Crystal  Space group  System  Method  Distance from the Mo atom to its nearest neighbour, N (charge -1) [Å]  Displacement of the Mo atom from the lattice site (charge -1) [Å]  Distance from the Mo atom to its nearest neighbour, N (charge -2) [Å]  Displacement of the Mo atom from the lattice site (charge -2) [Å]  Distance from the Mo atom to its nearest neighbour, N (charge -4) [Å]  Displacement of the Mo atom from the lattice site (charge -4) [Å]
Si2CN4  Aea2  Mo incorporated on the Si sublattice  DD-RSH-CAM  2.03  0.41  2.09  0.64  1.84  0.96